First-principles data

crystal & symmetry & system & functional & result \\
\hline
alpha-germanium telluride & R3m, No. 160 & - & r2SCAN+rVV10 & phonon mean free path at 50% cumulative lattice thermal conductivity at 300 K (BTE, r2SCAN) 13.9 nm; κ$_{L}$ (avg., isotopically pure, 300 K, r2SCAN-BTE) 4.10 W m⁻¹ K⁻¹; four-phonon (4ph) share of scattering among the phonons responsible for heat transport at 300 K from the Peierls–Boltzmann equation in r2SCAN 15 %; maximum directional lattice thermal conductivity at 300 K from the Boltzmann transport equation with r2SCAN 4.61 W m⁻¹ K⁻¹ \\
BaYCuS3 & Cmcm & temperature: 300 & r2SCAN+rVV10 & phonon mean free path at 50% cumulative lattice thermal conductivity at 300 K (BTE, r2SCAN) 18.1 nm \\
cristobalite-type germanium dioxide & P4$_{1}$2$_{1}$2, No. 92 & temperature: 300 & r²SCAN & phonon mean free path at 50% cumulative lattice thermal conductivity at 300 K (BTE, r2SCAN) 17.1 nm \\
α-strontium metatantalate & - & - & r²SCAN & phonon mean free path at 50% cumulative lattice thermal conductivity at 300 K (BTE, r2SCAN) 18.0 nm; κ$_{L}$ (avg., isotopically pure, 300 K, r2SCAN-BTE) 5.08 W m⁻¹ K⁻¹; four-phonon (4ph) share of scattering among the phonons responsible for heat transport at 300 K from the Peierls–Boltzmann equation in r2SCAN 5 % \\
barium hexafluoronickelate(IV) & R$\bar{3}$, No. 148 & temperature: 300 & r²SCAN & phonon mean free path at 50% cumulative lattice thermal conductivity at 300 K (BTE, r2SCAN) 12.2 nm \\